compound & system & theory & remark & ¹⁷O NMR quadrupolar coupling parameter C_Q [MHz] & EFG asymmetry parameter η \\
\hline
amorphous InGaZnO4 of low density (4.75 g/cm³) & O atom (bonded to 2 Ga and 1 Zn at 1.83 to 1.99 Å) (the lower in coupling of 2 such), defect-free, quenched sample 1 & r2SCAN & such values missed their lab check; a learned potential made the glass & 4.77 & 0.24 \\